DFT results

[ωB97X-D3(BJ)] gas-phase abstraction Ni(EtCp)2 + OH → Ni(cyclo[C(CHCH3)CHCHCHCH])(EtCp) + H2O: entropy of activation at 298 K and 1 bar (doublet pathway, from separated reactants) = -171.6 J/(mol K), ΔZPE‡ (doublet, relative to separated reactants) = 2.3 kJ/mol
[ωB97X-D3(BJ)] the gas-phase protolysis SiHCl3 + HCl → SiCl4 + H2: molar activation entropy from infinitely separated reactants along the singlet reaction path at 1 bar and 298 K = -136.1 J/(mol K), zero-point energy correction to the activation enthalpy from separated reactants (singlet pathway) = -0.2 kJ/mol
[ωB97X-D3(BJ)] vapor-phase conversion of Ru(CO)₄ into Ru(C₂H₅)I(CO)₄ via CH₃CH₂I oxidative addition: molar activation entropy from infinitely separated reactants along the singlet reaction path at 1 bar and 298 K = -177.5 J/(mol K), zero-point energy correction to the activation enthalpy from separated reactants (singlet pathway) = 0.7 kJ/mol
[ωB97X-D3(BJ)] vapor-phase conversion of TiCl₄ to Ti(N(CH₃)₂)Cl₃ by ligand exchange with SiH₃N(CH₃)₂ (byproduct SiH₃Cl): molar activation entropy from infinitely separated reactants along the singlet reaction path at 1 bar and 298 K = -192.1 J/(mol K), zero-point energy correction to the activation enthalpy from separated reactants (singlet pathway) = 7.7 kJ/mol
[ωB97X-D3(BJ)] gas-phase reaction CoCp(CO)2 + SiH(NH2)3 → CoH(CO)2 + Si(NH2)3(cyclo[CHCHCHCHCH]), second reactant: a molecular model of a hydride on nitride; surface modeled: silicon nitride (remark: another of the model's groups binds in the highest saddle, which may lie too low): molar activation entropy from infinitely separated reactants along the singlet reaction path at 1 bar and 298 K = -204.0 J/(mol K), zero-point energy correction to the activation enthalpy from separated reactants (singlet pathway) = 0.8 kJ/mol
[ωB97X-D3(BJ)] the gas-phase oxygen transfer WOCl4 + CO → WCl4 + CO2: standard entropy of activation at 298 K (p° = 1 bar) on the triplet surface with respect to infinitely separated reactants = -109.1 J/(mol K), zero-point correction to the triplet barrier height measured from the separated reactants = -1.2 kJ/mol
[ωB97X-D3(BJ)] the gas-phase reaction Al(CH3CH(CH3)O)(CH3)2 + Si(OH)(CH3)(OSiH3)2 → Al(OSi(CH3)(OSiH3)2)(CH3CH(CH3)O)(CH3) + CH4, second reactant: a molecular model of a silanol beside a methyl; surface modeled: a low-k organosilicate: molar activation entropy from infinitely separated reactants along the singlet reaction path at 1 bar and 298 K = -256.7 J/(mol K), zero-point energy correction to the activation enthalpy from separated reactants (singlet pathway) = 2.2 kJ/mol
[ωB97X-D3(BJ)] gas-phase reaction Hf(CH3)2Cp2 + Si(OH)(NH2)3 → Hf(OSi(NH2)3)(CH3)2Cp + CpH, second reactant: a molecular model of a silanol on nitride; surface modeled: silicon nitride: molar activation entropy from infinitely separated reactants along the singlet reaction path at 1 bar and 298 K = -195.3 J/(mol K), zero-point energy correction to the activation enthalpy from separated reactants (singlet pathway) = -11.7 kJ/mol
[ωB97X-D3(BJ)] gas-phase formation of GeH₃SiH₃ and H₂ from GeH₄ and SiH₄ by silylation: molar activation entropy from infinitely separated reactants along the singlet reaction path at 1 bar and 298 K = -101.1 J/(mol K), zero-point energy correction to the activation enthalpy from separated reactants (singlet pathway) = 0.2 kJ/mol
[ωB97X-D3(BJ)] gas-phase reaction Zn(CH₃)₂ + N₂H₄ → Zn(NH₂NH)(CH₃) + CH₄: molar activation entropy from infinitely separated reactants along the singlet reaction path at 1 bar and 298 K = -137.4 J/(mol K), zero-point energy correction to the activation enthalpy from separated reactants (singlet pathway) = -9.4 kJ/mol
[ωB97X-D3(BJ)] gas-phase reaction HfCpCl3 + SiF(OSiH3)3 → HfCpCl2F + SiCl(OSiH3)3, second reactant: a molecular model of a fluoride; surface modeled: silica (remark: another of the model's groups binds in the highest saddle, which may lie too low): molar activation entropy from infinitely separated reactants along the singlet reaction path at 1 bar and 298 K = -252.3 J/(mol K), zero-point energy correction to the activation enthalpy from separated reactants (singlet pathway) = 6.8 kJ/mol
[ωB97X-D3(BJ)] gas-phase reaction MoH2Cp2 + cyclo[OSiH2OSiH2OSiH2] → MoH(OSiH2OSiH2OSiH3)Cp2, second reactant: a molecular model of a siloxane ring of three Si; surface modeled: silica: molar activation entropy from infinitely separated reactants along the singlet reaction path at 1 bar and 298 K = -170.8 J/(mol K), zero-point energy correction to the activation enthalpy from separated reactants (singlet pathway) = 0.4 kJ/mol
[ωB97X-D3(BJ)] gas-phase reaction NH3 + Si(OCH3)(OSiH3)3 → CH3OH + Si(NH2)(OSiH3)3, second reactant: a molecular model of a methoxy group; surface modeled: silica: molar activation entropy from infinitely separated reactants along the singlet reaction path at 1 bar and 298 K = -198.6 J/(mol K), zero-point energy correction to the activation enthalpy from separated reactants (singlet pathway) = 15.2 kJ/mol
[ωB97X-D3(BJ)] exchange reaction MoOCl₃(g) + Si₂H₆(g) → MoH(O)Cl₂(g) + SiH₃SiH₂Cl(g): entropy of activation at 298 K and 1 bar (doublet pathway, from separated reactants) = -173.6 J/(mol K), ΔZPE‡ (doublet, relative to separated reactants) = 5.2 kJ/mol
[ωB97X-D3(BJ)] gas-phase protolysis Rh(Me-amd)(CO)2 + HCl → RhCl(CO)2 + HMe-amd, HMe-amd: N,N'-dimethylacetamidine, Me-amd: N,N'-dimethylacetamidinate: molar activation entropy from infinitely separated reactants along the singlet reaction path at 1 bar and 298 K = -159.8 J/(mol K), zero-point energy correction to the activation enthalpy from separated reactants (singlet pathway) = 9.2 kJ/mol
[ωB97X-D3(BJ)] gas-phase reaction SiH₃N(CH₃)₂ + HCl → SiH₂ClN(CH₃)₂ + H₂: molar activation entropy from infinitely separated reactants along the singlet reaction path at 1 bar and 298 K = -147.4 J/(mol K), zero-point energy correction to the activation enthalpy from separated reactants (singlet pathway) = 5.6 kJ/mol
[ωB97X-D3(BJ)] gas-phase reaction WO₂Cl₂ + HCOOH → WO₂(HCOO)Cl + HCl: molar activation entropy from infinitely separated reactants along the singlet reaction path at 1 bar and 298 K = -160.4 J/(mol K), zero-point energy correction to the activation enthalpy from separated reactants (singlet pathway) = -6.7 kJ/mol
[ωB97X-D3(BJ)] gas-phase abstraction pathway from SiHF₃ + H to SiF₃ + H₂: entropy of activation at 298 K and 1 bar (doublet pathway, from separated reactants) = -86.4 J/(mol K), ΔZPE‡ (doublet, relative to separated reactants) = -4.3 kJ/mol
[ωB97X-D3(BJ)] gas-phase reaction MoO2Br2 + cyclo[OSiH2OSiH2OSiH2] → MoO2(OSiH2OSiH2OSiH2Br)Br, second reactant: a molecular model of a siloxane ring of three Si; surface modeled: silica: molar activation entropy from infinitely separated reactants along the singlet reaction path at 1 bar and 298 K = -180.7 J/(mol K), zero-point energy correction to the activation enthalpy from separated reactants (singlet pathway) = 2.6 kJ/mol
[ωB97X-D3(BJ)] exchange reaction Si(CH₃)₄(g) + Zn(C₂H₅)₂(g) → Si(CH₂CH₃)(CH₃)₃(g) + Zn(C₂H₅)(CH₃)(g): molar activation entropy from infinitely separated reactants along the singlet reaction path at 1 bar and 298 K = -188.4 J/(mol K), zero-point energy correction to the activation enthalpy from separated reactants (singlet pathway) = 5.6 kJ/mol
[ωB97X-D3(BJ)] gas-phase reaction SiH(CH₃)₃ + N₂H₄ → Si(CH₃)₃(NHNH₂) + H₂: molar activation entropy from infinitely separated reactants along the singlet reaction path at 1 bar and 298 K = -158.8 J/(mol K), zero-point energy correction to the activation enthalpy from separated reactants (singlet pathway) = -7.5 kJ/mol
[ωB97X-D3(BJ)] gas-phase protolysis Ir(EtCp)(cod) + HCl → Ir(cod)Cl + EtCpH, EtCpH: 1-ethylcyclopentadiene, cod: 1,5-cyclooctadiene: molar activation entropy from infinitely separated reactants along the singlet reaction path at 1 bar and 298 K = -148.4 J/(mol K), zero-point energy correction to the activation enthalpy from separated reactants (singlet pathway) = 5.7 kJ/mol
[ωB97X-D3(BJ)] gas-phase abstraction pathway from SiH(CH₃)₃ + O to Si(CH₃)₃ + OH: standard entropy of activation at 298 K (p° = 1 bar) on the triplet surface with respect to infinitely separated reactants = -97.9 J/(mol K), zero-point correction to the triplet barrier height measured from the separated reactants = -7.2 kJ/mol
[ωB97X-D3(BJ)] gas-phase reaction CoCp(CO) + HOSiH2OSiH2OH → CoH(OSiH2OSiH2OH)Cp(CO), second reactant: a molecular model of a pair of neighbouring silanols; surface modeled: silica: standard entropy of activation at 298 K (p° = 1 bar) on the triplet surface with respect to infinitely separated reactants = -200.5 J/(mol K), zero-point correction to the triplet barrier height measured from the separated reactants = -7.6 kJ/mol
[ωB97X-D3(BJ)] the gas-phase abstraction Ru(cymene)(tmm) + H → Ru(cyclo[C(C(CH3)2)CHCHC(CH3)CHCH])(tmm) + H2, cymene: p-cymene, tmm: trimethylenemethane: entropy of activation at 298 K and 1 bar (doublet pathway, from separated reactants) = -95.5 J/(mol K), ΔZPE‡ (doublet, relative to separated reactants) = -7.4 kJ/mol
[ωB97X-D3(BJ)] gas-phase formation of Rh(SiH₃)(CO)₄ and H₂ from RhH(CO)₄ and SiH₄ by silylation: molar activation entropy from infinitely separated reactants along the singlet reaction path at 1 bar and 298 K = -139.0 J/(mol K), zero-point energy correction to the activation enthalpy from separated reactants (singlet pathway) = -4.3 kJ/mol
[ωB97X-D3(BJ)] addition channel of the gas-phase MoOCl₃ + NH₃ reaction leading to Mo(NH₂)(OH)Cl₃: entropy of activation at 298 K and 1 bar (doublet pathway, from separated reactants) = -167.6 J/(mol K), ΔZPE‡ (doublet, relative to separated reactants) = -1.9 kJ/mol
[ωB97X-D3(BJ)] the gas-phase reaction HfCpCl3 + C6H5OH → Hf(OC6H5)Cl3 + CpH, second reactant: a molecular model of a phenolic hydroxyl; surface modeled: an oxidised carbon mask, or a resist: molar activation entropy from infinitely separated reactants along the singlet reaction path at 1 bar and 298 K = -186.0 J/(mol K), zero-point energy correction to the activation enthalpy from separated reactants (singlet pathway) = -13.9 kJ/mol
[ωB97X-D3(BJ)] gas-phase protolysis Ir(MeCp)(chd) + HCOOH → Ir(HCOO)(chd) + MeCpH, MeCpH: 1-methylcyclopentadiene, chd: 1,3-cyclohexadiene: molar activation entropy from infinitely separated reactants along the singlet reaction path at 1 bar and 298 K = -170.6 J/(mol K), zero-point energy correction to the activation enthalpy from separated reactants (singlet pathway) = -12.4 kJ/mol
[ωB97X-D3(BJ)] gas-phase protolysis Co(acac)2 + HCl → Co(acac)Cl + Hacac, Hacac: acetylacetone (enol), acac: acetylacetonate: activation entropy at 298 K and 1 bar (from separated reactants, quartet path) = -130.4 J/(mol K), zero-point contribution to the activation enthalpy (from separated reactants, quartet path) = 0.0 kJ/mol
[ωB97X-D3(BJ)] gas-phase reaction Ru(C2H5)Cp(CO) + Si(OH)(NH2)3 → RuH(OSi(NH2)3)(C2H5)Cp(CO), second reactant: a molecular model of a silanol on nitride; surface modeled: silicon nitride: molar activation entropy from infinitely separated reactants along the singlet reaction path at 1 bar and 298 K = -190.4 J/(mol K), zero-point energy correction to the activation enthalpy from separated reactants (singlet pathway) = -3.6 kJ/mol
[ωB97X-D3(BJ)] oxygen-transfer redox reaction MoCl₄(g) + N₂O(g) → MoOCl₄(g) + N₂(g) (remark: spin-contaminated): molar activation entropy from infinitely separated reactants along the singlet reaction path at 1 bar and 298 K = -145.8 J/(mol K), zero-point energy correction to the activation enthalpy from separated reactants (singlet pathway) = -4.9 kJ/mol